Computed values

[r²SCAN+rVV10] tetragonal AgHg2AlTe4 (space group I-42m): density = 6.70 g/cm³, energy above competing phases = 2 meV/atom, cohesive energy = 2.58 eV/atom
[r²SCAN+U] cubic Ba2FeUO6 (space group Fm-3m), interstitial H atom (H(i)): binding energy of one added H atom = -0.71 eV, volume that one added H atom takes up = 9.3 Å³, change of the cell's net moment with one H atom added = -1 μB
[r²SCAN] Ta3Te2 (space group I4/mmm): shear modulus = 25 GPa, Young's modulus = 65 GPa
[r²SCAN] Mg6Ni (space group Cmcm), (111) surface, no spin: work function = 3.8 eV
[r²SCANh] monoclinic Pb16Tm7ScSb8O48 (space group C2): volume = 14 Å³ per atom
[the RPA on formation and cohesion (on r²SCAN's orbitals)] CoGaSn (space group F-43m) (remark: from ferromagnetic hcp Co and white Sn): formation energy by the RPA = -0.13 eV per atom
[HSE06] wurtzite lithium bromide: calculated least direct gap = 6.21 eV; vs lab value: LiBr (NaCl structure, Fm-3m): band gap = 7.95 eV
[HSE06] rock-salt chromium nitride: calculated least direct gap = 1.87 eV
[r²SCAN+U with 4.6 eV on Co] rhombohedral Ca4CoO6(11-20) (space group R-3c), on: anion, u: Co 4.6: adsorption energy of H on an anion = -2.00 eV
[r²SCAN] orthorhombic MnCoAl5 (space group Cmcm): mean surface energy of the equilibrium shape = 1.562 J/m², share of the equilibrium shape on its main form of face = 22 %, flatness of the equilibrium shape = 1.01, elongation of the equilibrium shape = 1.1, sphericity of the equilibrium shape = 0.96, formation energy of a 5 nm particle = -0.140 eV per atom
[HSE06] ZnAl10O16 (space group Cm): calculated band gap = 5.2 eV
[r²SCAN+U] Mn3Cr2Si3O12 garnet, neutral vacant O site (Vac(O)), O-rich: formation energy = 5.9 eV
[r²SCAN+rVV10] triclinic Cs13Nb2In6As10 (space group P-1): density = 4.83 g/cm³, energy above competing phases = 14 meV/atom, cohesive energy = 2.90 eV/atom; vs lab value: density = 4.874 g/cm³ (triclinic, calculated from X-ray cell)
[r²SCAN+rVV10] monoclinic Ag2HfTe3 (space group C2/m): formation energy = -0.5 eV per atom
[r²SCAN] Hf5N4 (space group I4/m): formation energy = -1.7 eV per atom
[r²SCAN] AlO (space group Pnnm): formation energy = -2.6 eV per atom